Calculated properties

C (Fd-3m), Hf on C's site, charge +1, spin 1/2, about Cs symmetry, nucleus: C with 4 C at 1.51 to 1.55 Å, 2.22 Å from the atom with the most spin, mean of 2 alike by DD-PBE0 on HSE06 geometries → isotropic ¹³C hyperfine coupling a 25.0 MHz, axial ¹³C hyperfine coupling b (A∥ = a + 2b) 4.64 MHz, net spin on the atom (in its Voronoi cell) 0.035 electrons
4H-silicon carbide (P6_3mc, hexagonal), Be-for-Si substitution paired with a Mg-for-Si substitution (BeSi–MgSi), 4H polytype, charge -1, spin 1/2, on the hexagonal site of Si and the hexagonal site of Si, about C1 symmetry, nucleus: C with 4 Si at 1.88 to 1.91 Å, 2.89 Å from the atom with the most spin by r2SCAN on HSE06 geometries (remark: may be spin-contaminated; in a test radical the isotropic part was over 25% off the all-electron value) → isotropic ¹³C hyperfine coupling a 20.0 MHz, axial ¹³C hyperfine coupling b (A∥ = a + 2b) 10.1 MHz